{"compound": "the gas-phase dissociative ionization e⁻ + IrCp(CO)(PF3) → Ir(CO)(PF3) + Cp⁺ + 2 e⁻", "method": "ωB97M-V//ωB97X-D3(BJ)", "remark": "not checked against measurements", "0 K thermochemical threshold energy [eV]": 12.56}
{"compound": "amorphous InGaZnO4", "system": "Zn atom (bonded to 4 O; 3.14 Å from the defect) at interstitial H (charge -1; as a hydroxyl; nearest metals Zn at 2.5 Å, Ga at 2.7 Å, Zn at 2.7 Å, In at 2.8 Å and Zn at 2.8 Å)", "method": "r²SCAN", "remark": "not checked against measurements; a learned potential made the glass; metals trap two of the electrons, and in HSE06 such forms are almost never as stable as charge +1; includes a lasting rearrangement of the glass; without the cell's charged background, about 0.2 eV higher per unit of positive charge; with the core hole its sign may differ", "initial-state chemical shift of the Zn 1s binding energy from its mean in the defect-free film [eV]": 0.13, "initial-state ΔBE(Zn 1s) vs. the same atom without the defect [eV]": 0.10}
{"compound": "reaction NH3* + O* → NH2* + OH* on the Rh(111) surface", "method": "RPBE//rev-vdW-DF2", "remark": "not checked against measurements", "ΔE_rxn (species adsorbed separately) [eV]": 0.59}
{"compound": "BHOC(CH3)(CHC(CH3)(O))* → BOC(CH3)(CHC(CH3)(O))* + H* on Mo(321)", "method": "RPBE//rev-vdW-DF2", "remark": "not checked against measurements", "ΔE_rxn (species adsorbed separately) [eV]": -0.11}
{"compound": "AlF3 adsorbed on Ru(0001)", "method": "RPBE//rev-vdW-DF2", "remark": "the same calculation in rev-vdW-DF2 missed its lab check on binding energies", "harmonic free energy of adsorption at 10 Pa and 200 °C [eV]": 0.41, "harmonic free energy of adsorption at 10 Pa and 300 °C [eV]": 0.66, "harmonic free energy of adsorption at 10 Pa and 400 °C [eV]": 0.90}
{"compound": "a shorted capacitor of wurtzite AlN (0001) between V-ended VN(111) electrodes", "system": "8 cation planes thick, rock-salt VN strained to fit the film, abrupt single-domain model", "method": "r2SCAN+rVV10", "remark": "not checked against measurements; the electrode is strained by up to 5.6%; an electrode reconstructed", "out-of-plane polarization P_z of the film's central structure, evaluated at zero field with the nonpolar layered hexagonal phase as the reference [μC cm⁻²]": 138.5, "electric flux density at the center of the film [μC cm⁻²]": 141.8, "out-of-plane strain ε_zz in the middle of the film (vs. bulk at the same in-plane lattice constants) [%]": 0.2}
{"compound": "wurtzite GaN with 16.7% Lu on the cation sublattice", "system": "film orientation (0001), +2% biaxial strain, single quasi-random Ga40Lu8N48 supercell, mono-domain", "method": "r²SCAN", "remark": "the same calculation in r2SCAN+rVV10 missed its lab check", "piezoelectric charge constant d33,f of a clamped film, perpendicular to the film plane [pm/V]": 6.29}
{"compound": "an O vacancy near the interface of amorphous HfO2 on amorphous In3GaZn2O8", "system": "6.6 Å into the amorphous In3GaZn2O8 from interface 2, at a site bonded to 1 Ga + 1 In + 1 Zn, Fermi level at the VBM of amorphous In3GaZn2O8, against O2 molecules", "method": "HISS", "remark": "one site in one model; the defect moves or rebonds away from this site; a nearby site is lower; a lower state of another sort isn't counted; not checked against measurements", "defect formation energy in charge state +1 [eV]": 2.12}
{"compound": "Ta-doped 2H-MoSe2 (P63/mmc) with 2% of Mo sites substituted (3.2×10²⁰ cm⁻³)", "system": "bulk layered material, ordered neutral dopants, lattice constants fixed at pristine r2SCAN+rVV10 values, SOC neglected", "method": "LAK on r2SCAN+rVV10 geometries", "remark": "the same calculation in HSE06 missed its lab check", "computed bandgap shift of the undoped host with the same number of holes and a uniform compensating background [eV]": 0.001, "m*_opt (undoped host + jellium, same hole concentration) [m₀]": 0.945, "bare plasma energy of the undoped host with the same number of holes in jellium [eV]": 0.686}
{"compound": "dissociative attachment process e + BCl2I → I + BCl2⁻ in the gas phase", "method": "B2GP-PLYP-D3(BJ)//ωB97X-D3(BJ)", "remark": "not checked against measurements", "0 K thermochemical threshold energy [eV]": 2.16}
{"compound": "antipolar orthorhombic (Pbca) HfO2 with Ca on 3.12% of the cation sites and compensating vacancies on 1.56% of the O sites", "system": "clamped to the polar phase's (111) plane at -1% biaxial strain, in its own lowest orientation, one quasi-random Hf31CaO63 cell", "method": "r²SCAN", "remark": "not checked against measurements", "shortest cell edge in the pseudocubic setting [Å]": 5.001, "intermediate pseudocubic lattice parameter [Å]": 5.066, "length of the longest pseudocubic cell edge [Å]": 5.224}
{"compound": "amorphous In-Ga-Zn oxide (In:Ga:Zn = 1:3:2)", "system": "O atom (bonded to 1 In, 1 Ga and 2 Zn; 2.52 Å from the defect) at an O vacancy holding one H (charge -1; as H on metal; the missing O was bonded to 1 In and 2 Ga; nearest metals Ga at 1.5 Å, Ga at 1.7 Å, In at 2.7 Å, Zn at 3.1 Å and In at 3.5 Å)", "method": "HSE06 on r2SCAN geometries", "remark": "such values missed their lab check; a learned potential made the glass; metals trap two of the electrons, and in HSE06 such forms are almost never as stable as charge +1; the sign means little, as η is near 1", "nuclear quadrupole coupling constant C_Q of ¹⁷O [MHz]": 2.66}
{"compound": "ZrTi2Ga4", "space_group": "I4/mmm", "system": "relaxed using the r2SCAN functional", "method": "r2SCAN with spin–orbit coupling + Boltzmann transport with a constant relaxation time", "remark": "the same calculation in r2SCAN missed its lab check on Hall coefficients for a constant mean free path; so anisotropic that a polycrystal's value can lie far from the mean", "weak-field ordinary Hall coefficient at 295 K with the magnetic field along the a axis [×10⁻¹⁰ m³/C]": 3.12, "low-field ordinary Hall coeff. (295 K, B ∥ c, n-type negative) [×10⁻¹⁰ m³/C]": 4.13, "orientationally averaged weak-field ordinary Hall coefficient at 295 K [×10⁻¹⁰ m³/C]": 3.46}
{"compound": "gaseous trihydrido(trimethylamine)aluminium (AlH3(NMe3))", "system": "Al atom (bonded to 3 H and N), isolated molecule", "method": "r2SCAN+rVV10", "aluminum–hydrogen bond length [Å]": 1.60, "aluminum–nitrogen bond length [Å]": 2.04}
{"compound": "reaction CH3C(O)CHCHCHCH* + O* → CH2C(O)CHCHCHCH* + OH* on the Ir(211) surface", "method": "r2SCAN+rVV10//rev-vdW-DF2", "remark": "the same calculation in rev-vdW-DF2 missed its lab check; the barrier may be too low, as DFT didn't follow the whole path", "transition-state energy relative to the separately adsorbed reactants [eV]": 1.19}
{"compound": "unmodified anatase TiO2(101)", "system": "ligand transfer O* + SOCl2 → O-SOCl* + Cl*, which hands Cl to a top Ti atom (originally bonded to 5 O), surface unit cell of 1.55 nm²", "method": "rev-vdW-DF2//r2SCAN+rVV10", "remark": "not checked against measurements", "activation energy E_a, referenced to the adsorbed state [eV]": 0.42, "ΔE_TS (relative to the separated reactants) [eV]": -0.25, "transition-state energy relative to the final state, E_TS − E_FS [eV]": 0.79, "overall activation barrier (maximum energy increase from any state to a subsequent one) [eV]": 0.42}